Computed values

- NiAs-type NbS, +2% uniaxial deformation along [1-100]: hybrid DFT (HSE06) calculated band gap 0.00 eV